DFT results

| crystal | symmetry | system | functional | remark | substitution energy [eV] |
|---|---|---|---|---|---|
| tetragonal InPd3Mg4 | P4/mmm | aluminum dopant on a magnesium site, substituted fraction x = 1/16 | PBEsol | - | -0.27 |
| akimotoite (MgSiO3) | R-3 | indium dopant on a silicon site, substituted fraction x = 1/8 | PBEsol | - | 6.80 |
| triclinic Bi5SbSe2Te7 | P1 | phosphorus dopant on a selenium site (next to 6 Bi), substituted fraction x = 1/4 | r2SCAN+D3(BJ)+SOC | doubtful: it includes the strain energy of another functional's geometry | 1.77 |
| hexagonal InAg2 | P-6m2 | zinc dopant on an indium site (site 1 of 3), substituted fraction x = 1/16 | PBEsol | - | -0.13 |
| cubic Al16Rh7Ti6 | Fm-3m | hafnium dopant on a titanium site, substituted fraction x = 1/6 | LDA | doubtful: it includes the strain energy of another functional's geometry | -0.28 |
| In2Ga5P2As5 | P1 | Ge substituting for In (next to 4 As), 1 in 4 | r2SCAN | doubtful | 1.42 |
| tetragonal SnTe3 | P4/mmm | bismuth dopant on a tin site, substituted fraction x = 1/8 | PET-OMat-S (machine-learned potential) | - | 0.35 |
| triclinic TiLi2Cs2O4 | P-1 | nitrogen dopant on an oxygen site (site 2 of 4), substituted fraction x = 1/16 | MS0 | doubtful: it includes the strain energy of another functional's geometry | 5.21 |
| zincblende ZnS | - | tellurium dopant on a sulfur site, substituted fraction x = 1/16 | PBEsol | - | 1.27 |
| TaPd | P4/nmm | Al substituting for Ta, 1 in 16 | HSE06 | - | -0.73 |
| triclinic W3HfC4 | P-1 | zirconium dopant on a tungsten site (site 2 of 2), substituted fraction x = 1/12 | PBEsol | - | -2.67 |
| tetragonal VFr2OF5 | I4mm | nitrogen dopant on an oxygen site, substituted fraction x = 1/4 | HSE06 | doubtful: it includes the strain energy of another functional's geometry | 5.32 |
| cubic NbO | Pm-3m | magnesium dopant on a niobium site, substituted fraction x = 1/12 | PET-OMAD-S (machine-learned potential) | - | 0.22 |
| β-PbO2 | P42/mnm | Re substituting for Pb, 1 in 8 | rSCAN | doubtful: it includes the strain energy of another functional's geometry | -2.75 |
| trigonal PtScMg | P31m | gold dopant on a platinum site (next to 6 Mg and 3 Sc), substituted fraction x = 1/18 | LDA | doubtful: it includes the strain energy of another functional's geometry | 0.87 |
| tetragonal V2ZnO4 | - | chromium dopant on a vanadium site, substituted fraction x = 1/8 | WC | doubtful: it includes the strain energy of another functional's geometry | 0.89 |
| orthorhombic Nb5B2P | Fmmm | arsenic dopant on a phosphorus site, substituted fraction x = 1/4 | r2SCAN | - | 0.82 |
| tetragonal ScOF | P4_12_12 | phosphorus dopant on an oxygen site, substituted fraction x = 1/16 | PBEsol | - | 7.57 |
| In5Ga3P8 | P1 | Pb substituting for In (site 1 of 5), 1 in 10 | r2SCAN | - | 1.83 |
| Sc2Rh5B2Ge | P4/mbm | Ti substituting for Sc, 1 in 8 | r2SCAN+SOC | doubtful: it includes the strain energy of another functional's geometry | 0.96 |
| CrPO5 | Cc | Mo substituting for Cr, 1 in 4 | HSE06 | doubtful: two programs disagree under PBEsol | -1.75 |
| InGaP2 | R-3m | Hg substituting for In, 1 in 8 | r2SCAN | - | 0.87 |
| rhombohedral Ni3Mg2As | R-3m | manganese dopant on a nickel site, substituted fraction x = 1/12 | r2SCAN | - | 0.43 |
| monoclinic GeSi2 | Pm | boron dopant on a silicon site (site 4 of 8), substituted fraction x = 1/16 | optB88-vdW | doubtful | 0.79 |